Zn₄TeSSe₂ (space group No. 8)
functional: HSE06@PBE
calculated smallest valence-to-conduction band gap at the same k-point: 1.767 eV